First-principles data

indium antimony telluride (#71), under 1.5 GPa pressure | r²SCAN | volume 28.6 A^3/atom
KTiF2Br2 (P4/mmm) | BLYP | density of states N(E) averaged over approximately EF ± 0.4 eV 0.429 states/eV per atom | spin polarization near the Fermi level 96.14 % | maximum local spin moment 0.907 μB
AgCuIn2Te4 (#82), under 1 GPa pressure | r²SCAN | calculated E_gap 0.50 eV
BaIrNiCu (R3m), +1.6% biaxial strain in the (0001) plane | r²SCAN+rVV10 | density of states N(E) averaged over approximately EF ± 0.2 eV 0.558 states/eV per atom | mean carrier speed at the Fermi energy 2.887 10⁵ m/s | total energy per atom referenced to zero strain 9.782 meV/atom | average of the two in-plane principal stresses (tension taken as positive) 4.612 GPa
ordered Cs0.5K0.5Se0.5S0.5 (#156) | PBEsol | G_VRH 8.07 GPa | VRH Young's modulus 20.74 GPa | C11 30.03 GPa | C12 16.46 GPa | C13 9.69 GPa
SrLaGa4 (#119), at the lattice parameters of SrLaSi4 | r²SCAN | density of states N(E) averaged over approximately EF ± 0.2 eV 0.687 states/eV per atom | ħω_p (directional average) 4.062 eV | basal-plane Drude plasma energy ħω_p 3.675 eV | Drude plasma energy ħω_p along the c axis 4.743 eV | mean ρ0 × λ over crystal directions 14.42 10⁻¹⁶ Ω m² | basal-plane ρλ 16.48 10⁻¹⁶ Ω m²
VRuIr6 (#123) | SCAN | volume 13.4 A^3/atom
SnZn4Se5 (#82) | MACE-MPA-0 (machine-learned potential) | E_form -0.57 eV per atom
La2CuZnN (#123) | r²SCAN | calculated E_gap 0.00 eV
Ca3GaO (#221) | LDA | volume 20.5 A^3/atom
Sr3W2O9 (#166) | LDA (remark: doubtful) | mh* (harmonic average over directions) 1.361 mₑ
PtCo2NiGe2 (#25) | vdW-DF-cx | density of states N(E) averaged over approximately EF ± 0.4 eV 1.005 states/eV per atom | spin polarization near the Fermi level -41.14 % | maximum local spin moment 0.803 μB